We ran r2SCAN with half a core hole on an O atom (neighbours Ga at 1.82 Å (which has 5 O), Zn at 1.89 Å (4 O), Zn at 1.99 Å (3 O); 2.48 Å from the defect) at an O vacancy (charge 0; the missing O was bonded to 2 Ga and 2 Zn; nearest metals Zn at 1.6 Å, Ga at 1.6 Å, Zn at 2.2 Å, Ga at 2.3 Å and Ga at 3.2 Å) in Ga-Zn-O in the amorphous phase (Ga:Zn at. ratio 5:1) (smeared by 1 eV, energy axis anchored to the peak position measured for ZnO) (remark: not checked against measurements; a learned potential made the glass) and found that its peak cross-section of the O K-edge absorption (1st of 3 peaks) is 1.36 Mb, its peak cross-section of the O K-edge absorption (2nd of 3 peaks) is 0.67 Mb and its peak cross-section of the O K-edge absorption (3rd of 3 peaks) is 0.48 Mb.
When an O atom (of a hydroxyl; neighbours Ga at 2.04 Å (which has 5 O), Zn at 2.19 Å (5 O), In at 2.21 Å (7 O); H at 0.974 Å; 0.97 Å from the defect) at interstitial H (charge +1; as a hydroxyl; nearest metals Zn at 2.3 Å, Ga at 2.4 Å, In at 2.6 Å, Ga at 3.0 Å and In at 3.0 Å) in amorphous In-Ga-Zn oxide (In:Ga:Zn = 3:2:1) (1 eV broadening, energy scale calibrated to ZnO's measured peak) is calculated with r2SCAN with a full core hole (remark: not checked against measurements; a learned potential made the glass), the peak cross-section of the O K-edge absorption (1st of 3 peaks) is 1.26 Mb, the peak cross-section of the O K-edge absorption (2nd of 3 peaks) is 0.60 Mb and the peak cross-section of the O K-edge absorption (3rd of 3 peaks) is 0.47 Mb.
When an O atom (neighbours Ga at 1.81 Å (which has 4 O), Ga at 1.85 Å (5 O), Ga at 1.96 Å (3 O); 2.5 Å from the defect) at an O vacancy (charge 0; the missing O was bonded to 2 Ga; nearest metals Ga at 1.4 Å, Ga at 1.6 Å, Ga at 2.7 Å, Ga at 3.6 Å and Ga at 3.6 Å) in Ga2O3 (amorphous) (smeared by 1 eV, energy axis anchored to the peak position measured for ZnO) is calculated with LAK with a full core hole on r2SCAN geometries (remark: not checked against measurements; a learned potential made the glass), the peak cross-section of the O K-edge absorption (1st of 3 peaks) is 1.35 Mb, the peak cross-section of the O K-edge absorption (2nd of 3 peaks) is 0.98 Mb and the peak cross-section of the O K-edge absorption (3rd of 3 peaks) is 0.57 Mb.
We ran LAK with a full core hole on r2SCAN geometries on an O atom (neighbours Zn at 1.86 Å (which has 4 O), Zn at 1.87 Å (4 O), Zn at 1.93 Å (4 O)) in amorphous In-Ga-Zn-O (In:Ga:Zn = 1:3:6) (quenched, defect-free, sample ID 8, 1 eV broadening applied, energy calibrant: measured ZnO peak) (remark: not checked against measurements; a learned potential made the glass) and found that its peak cross-section of the O K-edge absorption (1st of 3 peaks) is 1.05 Mb, its peak cross-section of the O K-edge absorption (2nd of 3 peaks) is 0.64 Mb and its peak cross-section of the O K-edge absorption (3rd of 3 peaks) is 0.50 Mb.
When the mean spectrum of 8 random O atoms in In-Ga-O in the amorphous phase (In:Ga at. ratio 1:5) (quenched, defect-free, sample ID 4, 1 eV broadening applied, energy calibrant: measured ZnO peak) is calculated with r2SCAN with half a core hole (remark: not checked against measurements; a learned potential made the glass), the peak cross-section of the O K-edge absorption (1st of 2 peaks) is 1.01 Mb and the peak cross-section of the O K-edge absorption (2nd of 2 peaks) is 0.96 Mb.
When an O atom (of a hydroxyl; neighbours Zn at 2.01 Å (which has 4 O), In at 2.21 Å (5 O), Zn at 2.23 Å (4 O); H at 0.971 Å; 0.97 Å from the defect) at interstitial H (charge +1; as a hydroxyl; nearest metals Zn at 2.4 Å, In at 2.5 Å, Zn at 2.6 Å, Ga at 2.8 Å and Zn at 3.5 Å) in amorphous In-Ga-Zn-O (In:Ga:Zn = 1:3:2) (smeared by 1 eV, energy axis anchored to the peak position measured for ZnO) is calculated with r2SCAN with half a core hole (remark: not checked against measurements; a learned potential made the glass), the peak cross-section of the O K-edge absorption (1st of 3 peaks) is 1.44 Mb, the peak cross-section of the O K-edge absorption (2nd of 3 peaks) is 0.83 Mb and the peak cross-section of the O K-edge absorption (3rd of 3 peaks) is 0.89 Mb.
When an O atom (neighbours Ga at 1.86 Å (which has 4 O), Ga at 1.89 Å (4 O), Ga at 1.98 Å (3 O); 3.29 Å from the defect) at an O vacancy (charge 0; the missing O was bonded to 2 In, 1 Ga and 1 Zn; nearest metals In at 1.7 Å, Ga at 1.8 Å, In at 2.7 Å, Zn at 2.7 Å and Ga at 3.6 Å) in amorphous In-Ga-Zn-O (In:Ga:Zn = 3:1:2) (smeared by 1 eV, energy axis anchored to the peak position measured for ZnO) is calculated with r2SCAN with half a core hole (remark: not checked against measurements; a learned potential made the glass), the peak cross-section of the O K-edge absorption (1st of 2 peaks) is 1.43 Mb and the peak cross-section of the O K-edge absorption (2nd of 2 peaks) is 0.99 Mb.
We ran r2SCAN with a full core hole on an O atom (neighbours Zn at 1.96 Å (which has 4 O), Ga at 2.03 Å (5 O), In at 2.11 Å (6 O), In at 2.33 Å (6 O)) in amorphous In-Ga-Zn-O (In:Ga:Zn = 2:3:1) (quenched, defect-free, sample ID 6, 1 eV broadening applied, energy calibrant: measured ZnO peak) (remark: not checked against measurements; a learned potential made the glass) and found that its peak cross-section of the O K-edge absorption (1st of 4 peaks) is 1.09 Mb, its peak cross-section of the O K-edge absorption (2nd of 4 peaks) is 0.77 Mb, its peak cross-section of the O K-edge absorption (3rd of 4 peaks) is 0.67 Mb and its peak cross-section of the O K-edge absorption (4th of 4 peaks) is 0.36 Mb.
We ran r2SCAN with half a core hole on an O atom (neighbours Zn at 1.91 Å (which has 4 O), Zn at 2.01 Å (5 O), Zn at 2.06 Å (4 O), In at 2.12 Å (6 O)) in In-Zn-O in the amorphous phase (In:Zn at. ratio 1:2) (quenched, defect-free, sample ID 7, 1 eV broadening applied, energy calibrant: measured ZnO peak) (remark: not checked against measurements; a learned potential made the glass) and found that its peak cross-section of the O K-edge absorption (1st of 3 peaks) is 0.78 Mb, its peak cross-section of the O K-edge absorption (2nd of 3 peaks) is 1.01 Mb and its peak cross-section of the O K-edge absorption (3rd of 3 peaks) is 0.50 Mb.
When an O atom (neighbours Ga at 1.91 Å (which has 5 O), Ga at 1.93 Å (4 O), In at 2.21 Å (6 O), In at 2.35 Å (5 O); 2.06 Å from the defect) at an O vacancy (charge +2; the missing O was bonded to 1 In and 2 Ga; nearest metals In at 1.9 Å, Ga at 2.0 Å, Ga at 2.1 Å, In at 3.3 Å and In at 3.4 Å) in In-Ga-O in the amorphous phase (In:Ga at. ratio 1:2) (smeared by 1 eV, energy axis anchored to the peak position measured for ZnO) is calculated with r2SCAN with half a core hole (remark: not checked against measurements; a learned potential made the glass; includes a lasting rearrangement of the glass), the peak cross-section of the O K-edge absorption (1st of 2 peaks) is 1.16 Mb and the peak cross-section of the O K-edge absorption (2nd of 2 peaks) is 1.07 Mb.
We ran r2SCAN with a full core hole on an O atom (neighbours Ga at 1.93 Å (which has 5 O), Zn at 2.09 Å (4 O), Zn at 2.09 Å (4 O), In at 2.17 Å (6 O)) in InGaZnO4 (amorphous, low density, 4.75 g/cm³) (quenched, defect-free, sample ID 7, 1 eV broadening applied, energy calibrant: measured ZnO peak) (remark: not checked against measurements; a learned potential made the glass) and found that its peak cross-section of the O K-edge absorption (1st of 3 peaks) is 1.12 Mb, its peak cross-section of the O K-edge absorption (2nd of 3 peaks) is 0.71 Mb and its peak cross-section of the O K-edge absorption (3rd of 3 peaks) is 0.39 Mb.
We ran r2SCAN with a full core hole on an O atom (neighbours Ga at 1.83 Å (which has 4 O), Ga at 1.84 Å (5 O), Zn at 2.02 Å (4 O)) in amorphous Ga-Zn oxide (Ga:Zn = 2:1) (defect-free, quenched sample 4, 1 eV broadening, energy scale calibrated to ZnO's measured peak) (remark: not checked against measurements; a learned potential made the glass) and found that its peak cross-section of the O K-edge absorption (1st of 2 peaks) is 1.17 Mb and its peak cross-section of the O K-edge absorption (2nd of 2 peaks) is 1.10 Mb.